Computed values

1. vacuum-separated HfO2 (100) slab containing 6 cation planes and constructed from the antipolar orthorhombic structure (space group Pbca), indexed using lattice constants 10.0 × 5.2 × 5.0 Å, uncoated, variable-cell relaxation in plane, as-cut area basis: LDA on r2SCAN+rVV10 geometries (remark: not checked against measurements) E_surf (mean of both faces) 2.17 J m-2, relative energy with the bulk monoclinic (P21/c) phase set to zero 621.5 meV per cation, E(parent bulk) − E(monoclinic P21/c bulk) 28.9 meV per cation, magnitude of the vacuum potential step across the slab 0.00 eV
2. vacuum-separated ZrO2 (210) slab containing 7 cation planes and constructed from the antipolar orthorhombic structure (space group Pbca), indexing cell: 10.1 × 5.3 × 5.1 Å, adsorbates: none: LDA on r2SCAN+rVV10 geometries (remark: not checked against measurements) E_surf (mean of both faces) 1.84 J m-2, relative energy with the bulk monoclinic (P21/c) phase set to zero 633.0 meV per cation, E(parent bulk) − E(monoclinic P21/c bulk) 26.4 meV per cation, magnitude of the vacuum potential step across the slab 0.12 eV
3. free-standing (-111) slab of monoclinic (P21/c) Hf0.5Zr0.5O2 with 3 cation layers, hafnium planes alternating with zirconium planes, each surface having 4 oxygen atom(s) per 44 Å² cell replaced with 2 fluorine atoms apiece: r2SCAN+rVV10 (remark: not checked against measurements) E_surf (mean of both faces, relative to the crystal and free HF and H2O at 0 K) -1.12 J m-2, relative energy ΔE with the bulk m-phase (P21/c) and isolated HF and H2O at 0 K as reference states -511.9 meV per cation, total-energy change per oxygen atom of the bare film replaced by 2 F, with uptake of HF and release of H2O (exothermic if negative) -1.747 eV, magnitude of the vacuum potential step across the slab 0.02 eV, change in ionization potential relative to the bare film (from the bulk VBM, averaged over both surfaces) 2.56 eV